ScCoAl2 (space group Cmcm) was studied in r2SCAN meta-GGA, where its density equals 4.17 g/cm³, its cohesive energy equals 4.49 eV/atom and its states at Fermi level equals 0.68 per eV per atom. MoSeBr3 (space group #12) was studied in r²SCAN+rVV10, where its density equals 5.24 g/cm³, its energy above competing phases equals 31 meV/atom and its cohesive energy equals 3.23 eV/atom. Within r²SCAN+U, Cs3NiO2(O2)2 (space group P-1) is found to have a density of 3.98 g/cm³ and an energy above competing phases of 17 meV/atom. SrFeAlO4 (space group P63) was studied in r²SCAN+U, where its density equals 3.77 g/cm³ and its energy above competing phases equals 102 meV/atom. Within DFT (PBE), Cs4PbMnS4 (space group I222) is found to have a density of 4.10 g/cm³ and a cohesive energy of 3.11 eV/atom. ZnTiN2 (zinc titanium nitride) (space group #156) was studied in r2SCAN meta-GGA, where its density equals 5.54 g/cm³, its energy above competing phases equals 44 meV/atom and its cohesive energy equals 4.95 eV/atom. AlPaO4 (space group I41/amd) was studied in r2SCAN meta-GGA, where its density equals 6.95 g/cm³, its energy above competing phases equals 17 meV/atom and its cohesive energy equals 7.16 eV/atom. Within DFT (PBE), Fe2Li3O8 (space group #5) is found to have a density of 2.54 g/cm³, an energy above competing phases of 69 meV/atom, a cohesive energy of 4.32 eV/atom and a states at Fermi level of 0.45 per eV per atom.